Computed values

ScVAu4 [P4/mmm], Ni substituting for Au (next to 5 Au, 4 Sc and 1 V), 1 in 16 by r²SCAN -> substitution energy 0.7 eV
Pd<sub>6</sub>SnTe<sub>2</sub> [No. 8], Ga-on-Sn substitution, 1 out of 4 by r²SCAN -> substitution energy 0.0 eV
LaZnIn [No. 186], Ag-on-Zn substitution, 1 out of 8 by GGA-PBEsol -> substitution energy 0.3 eV
Hf<sub>2</sub>Ti<sub>2</sub>BiSb [No. 107], Ga-on-Sb substitution, 1 out of 5 by GGA-PBEsol -> substitution energy 0.1 eV
Ca<sub>8</sub>PtIn<sub>2</sub> [No. 2], Sn-on-In substitution, 1 out of 6 by r²SCAN+SOC (remark: doubtful: it includes the strain energy of another functional's geometry) -> substitution energy -0.7 eV
Sn<sub>2</sub>AsTe [No. 164], Se-on-Te substitution (site 2 of 2), 1 out of 9 by r²SCAN -> substitution energy -0.3 eV
LuSi2NbO8 [I-4], Ge substituting for Si (site 2 of 2), 1 in 8 by HSE06 (remark: doubtful: it includes the strain energy of another functional's geometry) -> substitution energy 3.4 eV
Sc<sub>3</sub>GeN<sub>2</sub> [No. 194], O-on-N substitution, 1 out of 12 by r²SCAN+D3(BJ)-ATM (remark: doubtful: it includes the strain energy of another functional's geometry) -> substitution energy -2.2 eV
ordered Cd<sub>0.75</sub>Hg<sub>0.25</sub>Te [No. 38], In-on-Hg substitution, 1 out of 4 by r²SCAN+SOC (remark: doubtful: it includes the strain energy of another functional's geometry) -> substitution energy 0.0 eV
wurtzite InN [P63mc], Ta substituting for In, 1 in 18 by GGA-PBEsol -> substitution energy -1.9 eV
La<sub>2</sub>Cr<sub>2</sub>C<sub>3</sub> [No. 12], Mo-on-Cr substitution, 1 out of 8 by HSE06 (remark: doubtful: it includes the strain energy of another functional's geometry) -> substitution energy -0.9 eV
Ag<sub>2</sub>CdSnSe<sub>4</sub> [No. 6], In-on-Cd substitution, 1 out of 4 by PET-OMAD-S (machine-learned potential) -> substitution energy -0.4 eV
perovskite YGaO3 [Pnma], P substituting for O (4-fold site), 1 in 24 by r²SCAN -> substitution energy 8.1 eV
Co2Pd3Ni [Cm], Zn substituting for Ni, 1 in 6 by GGA-PBEsol -> substitution energy -0.7 eV
CuAl<sub>5</sub> [No. 123], Ga-on-Al substitution (site 1 of 3), 1 out of 20 by HSE06 (remark: doubtful: it includes the strain energy of another functional's geometry) -> substitution energy 0.1 eV
BaZnIn<sub>4</sub> [No. 11], Sr-on-Ba substitution, 1 out of 4 by vdW-DF-cx (remark: doubtful: it includes the strain energy of another functional's geometry) -> substitution energy 0.2 eV
EuRu<sub>2</sub>P<sub>2</sub> [No. 139], Cu-on-Ru substitution, 1 out of 10 by GGA-PBEsol -> substitution energy 1.7 eV
Y<sub>2</sub>BiO<sub>2</sub> [No. 139], Ge-on-Bi substitution, 1 out of 5 by LDA (remark: doubtful: it includes the strain energy of another functional's geometry) -> substitution energy 1.2 eV
Ni<sub>4</sub>Cu<sub>3</sub>Al [No. 25], Sn-on-Al substitution, 1 out of 4 by LDA (remark: doubtful: it includes the strain energy of another functional's geometry) -> substitution energy 1.7 eV
Hg<sub>4</sub>BiS<sub>2</sub>Cl<sub>5</sub> [No. 4], Zn-on-Hg substitution (site 2 of 4), 1 out of 8 by PET-OMat-S (machine-learned potential) -> substitution energy -1.1 eV
Mg<sub>2</sub>BiVO<sub>6</sub> [No. 63], S-on-O substitution (4-fold site), 1 out of 24 by r²SCAN -> substitution energy 3.3 eV
copper germanium telluride [No. 8], Nb-on-Ge substitution, 1 out of 5 by MACE-MPA-0 (machine-learned potential) -> substitution energy 0.1 eV
Ti5Rh3 [P4/mmm], Hf substituting for Ti (site 1 of 3), 1 in 20 by MACE-MPA-0 (machine-learned potential) -> substitution energy 0.0 eV
monazite-type lanthanum vanadate, Hf-on-vanadium substitution, 1 out of 4 by r²SCAN+rVV10 -> substitution energy 1.2 eV